Simulation summary

Within PBEsol+DMFT, CoPt2 [Cmcm] is found to have a largest persistent d-electron local moment in the paramagnet of 1.439 μ_B, a maximum instantaneous local moment of a d shell of 1.851 μ_B and a mass enhancement factor of 2.776.

D03-ordered AlFe₃ was studied in PBEsol+DMFT, where its largest persistent d-electron local moment in the paramagnet equals 2.305 μ_B and its maximum instantaneous local moment of a d shell equals 2.600 μ_B.

NiTeS₂ [#166] was studied in PBEsol+DMFT, where its largest persistent d-electron local moment in the paramagnet equals 0.355 μ_B and its maximum instantaneous local moment of a d shell equals 1.151 μ_B.

Within PBEsol+DMFT, TiW₂HfO₈ [#71] is found to have a largest persistent d-electron local moment in the paramagnet of 0.048 μ_B, a maximum instantaneous local moment of a d shell of 1.179 μ_B and a mass enhancement factor of 1.023.

Within PBEsol+DMFT, Na substituting for Sr in Ga₄Rh₂IrSr [#166] (1 in 4) is found to have a largest persistent d-electron local moment in the paramagnet of 0.039 μ_B and a maximum instantaneous local moment of a d shell of 1.165 μ_B.

PdRh₂Ni₂ [#71] was studied in PBEsol+DMFT, where its largest persistent d-electron local moment in the paramagnet equals 0.322 μ_B, its maximum instantaneous local moment of a d shell equals 1.300 μ_B and its mass enhancement factor equals 1.726.

Si substituting for Sb (site 2 of 4) in ZnFe₃Sb₈ [#10] (1 in 16) was studied in PBEsol+DMFT, where its largest persistent d-electron local moment in the paramagnet equals 0.725 μ_B and its maximum instantaneous local moment of a d shell equals 1.780 μ_B.

In substituting for vanadium in B2 RuV [#221] (25% In) was studied in PBEsol+DMFT, where its largest persistent d-electron local moment in the paramagnet equals 0.421 μ_B and its maximum instantaneous local moment of a d shell equals 1.871 μ_B.